DFT results

When SiMe3F adsorbed on α-cristobalite SiO2(101) with 2.4 OSiMe3 and 2.4 OH per nm² (coverage 0.61 per nm², intact) is calculated with r2SCAN+rVV10 (remark: distant slab atoms move, so it may depend on the cell's size; one of several forms of this termination), the length of the shortest O-H···F H-bond, measured from the surface H atom to the acceptor is 2.03 Å and the largest Δd(Si-F) on adsorption is 0.016 Å.

We ran r2SCAN+rVV10 on H₂S on 4H-SiC(0001) terminated by one OH group per surface Si atom (coverage 1.02 per nm², intact) (remark: an idealized termination) and found that its smallest H-acceptor separation among adsorbate-donated S-H···O hydrogen bonds is 2.18 Å and its largest Δd(S-H) on adsorption is 0.006 Å.

When H₂O adsorbed at the a-Si₃N₄ surface with 4.3 nm⁻² NH₂ and 4.3 nm⁻² NH (coverage 0.86 per nm², intact) is calculated with r2SCAN+rVV10 (remark: one small patch, and a learned potential made the glass; the surface is metastable, as it has a lower form), the smallest H-acceptor separation among adsorbate-donated O-H···N hydrogen bonds is 1.97 Å and the largest Δd(O-H) on adsorption is 0.019 Å.

We ran r2SCAN+rVV10 on H₂O on TiN(111) with surface NH groups at full coverage in the next nitrogen lattice positions (coverage 1.08 per nm², intact) (remark: an idealized termination) and found that its smallest H-acceptor separation among adsorbate-donated O-H···N hydrogen bonds is 2.32 Å and its largest Δd(O-H) on adsorption is 0.011 Å.

We ran r2SCAN+rVV10 on N₂ on the OH/H-terminated Si₀.₅Ge₀.₅(100) surface (OH on each dimer's Si, H on its Ge, on alternate sides of the row) (coverage 0.82 per nm², intact) (remark: one random arrangement of the alloy) and found that its length of the shortest O-H···N H-bond, measured from the surface H atom to the acceptor is 2.15 Å and its maximum adsorption-induced N–N bond length change is 0.000 Å.

When Ti(NMe2)4 adsorbed on Si(100)-(2×1), with one NH2 and one H on each dimer, and every NH2 on the same side of the row (coverage 0.85 per nm², intact) is calculated with r2SCAN+rVV10, the d_min(H···N) for N-H···N hydrogen bonds donated by the surface is 2.21 Å and the largest Δd(Ti-N) on adsorption is 0.011 Å.

When SnMe(NMe2)3 adsorbed on hydroxylated α-Al2O3(0001), with 15.3 bridging OH per nm² (coverage 0.73 per nm², intact) is calculated with r2SCAN+rVV10, the length of the shortest O-H···N H-bond, measured from the surface H atom to the acceptor is 1.93 Å, the largest Δd(Sn-N) on adsorption is 0.034 Å and the largest Δd(C-N) on adsorption is 0.017 Å.

We ran r2SCAN+rVV10 on HCl adsorbed on the hydroxylated monoclinic HfO₂ (001) surface (7.6 bridging OH/nm²) (coverage 0.95 per nm², intact) (remark: at best metastable, as a reacted form is lower in r2SCAN+rVV10) and found that its smallest H-acceptor separation among adsorbate-donated Cl-H···O hydrogen bonds is 1.68 Å and its largest Δd(Cl-H) on adsorption is 0.060 Å.